First-principles data

formula  symmetry  system  theory  result
orthorhombic Y2PdCuAl4  #38  -  DFT-r2SCAN  density of states within about 0.2 eV of the Fermi energy 0.266 states/eV per atom
Zn2SeCl2  P-3m1  -  M06-SX  calculated energy band gap 1.81 eV
tetragonal NaAgCdSnS4  #82  -  MACE-MPA-0 (machine-learned potential)  polycrystalline shear modulus in the Voigt-Reuss-Hill approximation 11.67 GPa; Young's modulus (Voigt–Reuss–Hill average) 31.91 GPa; C11 45.81 GPa; C12 37.69 GPa; C13 34.61 GPa; C33 56.25 GPa
rhombohedral Ba3Mg3Sb2AsH3  #146  -  N12  average electronic part of the relative permittivity 9.663; static refractive index n(0) averaged over directions 3.108; double refraction (n_e − n_o) -0.244
ZrV2O4  Imma  -  DFT-PBEsol  calculated energy band gap 0.40 eV
KAgZn3O4  Cm  +2.4% biaxial strain in the (010) plane  DFT-HSE06  V/N 14.1 Å^3/atom
SrRuCoAs2  I-4m2  -  HSE12+SOC  density of states within about 0.2 eV of the Fermi energy 0.248 states/eV per atom
orthorhombic AgPSnS4  #74  -  DFT-PBEsol  B_0 71 GPa